{"compound": "Li6BaCa3P2N8", "space_group": "P-3m1", "method": "hybrid DFT (HSE06)", "calculated band gap [eV]": 2.2}